DFT results

DFT-r2SCAN gives Mg3CdS3Se in Pmmm, #47 a mean distance from Mg to its 6 nearest neighbours of 2.660 Å.